At the PBEsol level, Hf2InN3 in Immm shows a mass density of 11.98 g/cm^3, an average nearest-neighbor distance ⟨d_NN⟩ of 2.261 angstrom, a unit-cell parameter a of 3.193 angstrom, a lattice constant b of 4.531 angstrom, a c lattice constant of 9.845 angstrom and an average distance from Hf to its 6 nearest neighbors of 2.273 angstrom. According to MACE-MPA-0 (machine-learned potential), YSc3AlGaN6 in C2 has a bulk modulus B of 114 GPa.